PBEsol+D3(BJ) run on SrHOI (space group Pnma), (010) surface, 10.5 Å film finished: valence band maximum below the vacuum level = 5.00 eV
GGA-PBEsol run on Hf3Ta2C5 (space group C2/m), neutral Hf-on-Ta antisite defect (Hf_{Ta}), 30-atom simulation cell, with respect to the elemental phases finished: defect formation energy = -0.57 eV
GGA-PBEsol run on Ag3LaGa2O6 (space group C2/m) finished: B_0 = 124 GPa
r²SCAN run on Ni2Mo3O8 (space group P63mc), Sb replacing Mo (Sb_{Mo}), substitution level 1/6 finished: a-axis lattice constant = 5.979 angstrom, cell length c = 9.602 angstrom, average bond length at the dopant site (6 nearest neighbors) = 2.000 angstrom, relative change in mean atomic volume = 2.139 %
SG4 run on SrZnCl4 (space group I41/a), (001) surface, 14.3 Å film finished: valence band maximum below the vacuum level = 7.45 eV
r2SCAN+SOC run on K2IrBr6 (space group Fm-3m), (111) surface, 11.7 Å film finished: theoretical band gap E_g = 0.00 eV
HSE run on AuAg4In (space group C2/m), (100) surface, 13.0 Å film finished: D(E) averaged from about 0.2 eV below to about 0.2 eV above E_F = 0.237 states/eV per atom
optB88-vdW run on Mg3Y3IrZn2 (space group P-62m), (10-10) surface, 12.3 Å film finished: D(E) averaged from about 0.2 eV below to about 0.2 eV above E_F = 1.075 states/eV per atom